SOGGA predicts that a (110) thin film of MgZrZn₂ (approximately 12 Å thick, with Hf on the outermost Mg sites) has an electronic DOS in a window of about ±0.2 eV centered on the Fermi energy of 0.701 states/eV per atom.
LAK predicts that the point defect Pt_Al in tetragonal MgAl₂O₄ (I4₁/amd) (sublattice concentration 1/8) (remark: doubtful: it includes the strain energy of another functional's geometry) has a substitution energy of 8.04 eV.